Computed values

H/Si(001)-(2×1), H-covered everywhere but the reaction site, reaction GeCl4(g) → GeCl3* + Cl* (dissociative adsorption) at the two atoms of one dimer (bare Si and bare Si), 2.36 nm² surface cell by transition-state theory on RPBE//r2SCAN+rVV10 (remark: r2SCAN+rVV10 missed its lab check on barriers) → log10 of the rate of crossing the barrier in s⁻¹ (from the gas at 1 Torr, per free site, 400 °C) -2.9, log10 of the rate of crossing the barrier in s⁻¹ (from the gas at 1 Torr, per free site, 600 °C) -1.8, log10 of the rate of crossing the barrier in s⁻¹ (from the gas at 1 Torr, per free site, 800 °C) -1.1, log10 of the rate of crossing the barrier in s⁻¹ (from the gas at 1 Torr, per free site, 1000 °C) -0.6
OH-terminated α-cristobalite SiO2(101), 4.9 single SiOH/nm², reaction O-AlMe(OiPr)* + H → O-AlMe* + iPrOH (ligand's removal by a hydrogen atom; following O-H* + AlMe2(OiPr) → O-AlMe(OiPr)* + CH4; the grafted Al is bonded to one O and one OH of the surface), 1.63 nm² surface cell by transition-state theory on ωB97M-V//r2SCAN+rVV10 (remark: not checked against measurements; the products lie above the transition state) → log10 of the rate of crossing the barrier in s⁻¹ (from the gas at 1 Torr, per free site, 100 °C) -10.3, log10 of the rate of crossing the barrier in s⁻¹ (from the gas at 1 Torr, per free site, 200 °C) -7.0, log10 of the rate of crossing the barrier in s⁻¹ (from the gas at 1 Torr, per free site, 300 °C) -4.9, log10 of the rate of crossing the barrier in s⁻¹ (from the gas at 1 Torr, per free site, 400 °C) -3.4